Calculations on an O atom (bonded to 1 In, 1 Ga and 1 Zn; to 1 In, 1 Ga and 2 Zn without the defect; 3.29 Å from the defect) at interstitial H (charge +1; as a hydroxyl; nearest metals Ga at 2.4 Å, Zn at 2.4 Å, Zn at 2.5 Å, Zn at 2.8 Å and Ga at 2.9 Å) in InGaZnO4 in the amorphous phase with HSE06 on r²SCAN geometries (remark: such values missed their lab check; a learned potential made the glass) yield a ¹⁷O QCC (C_Q) of 5.65 MHz.